Calculated properties

MgCrVO4 (Imma) by HSE06 -> volume 10.5 Å³/atom
Li3LaSb2 (P-3m1) by HSE06 -> volume 22.9 Å³/atom
ScHf3 (P6_3/mmc, hexagonal) by r2SCAN -> volume 22.6 Å³/atom
Cu2HgSnTe3Se (Cm) by HSEsol -> volume 27.9 Å³/atom
Dy3BiO3 (C2/m, monoclinic) by r²SCAN+rVV10 -> volume 18.5 Å³/atom
VWNi6 (Pmm2, orthorhombic) by r2SCAN -> volume 11.2 Å³/atom
Ca2Cu2Ga (Immm, orthorhombic) by rev-vdW-DF2 -> volume 20.4 Å³/atom
Al2GeO5 (Cmcm, orthorhombic) by r2SCAN -> volume 9.8 Å³/atom
Li4Hg3Pb (P4/mmm, tetragonal) by r²SCAN+rVV10 -> volume 18.6 Å³/atom
AgZnInSe3 (Cm, monoclinic) by r2SCAN -> volume 26.2 Å³/atom
Sc2SiTe (R-3m, rhombohedral) by r2SCAN -> volume 23.2 Å³/atom
Ag2CdSnTe4 (I-42m) by HSE06 -> volume 34.1 Å³/atom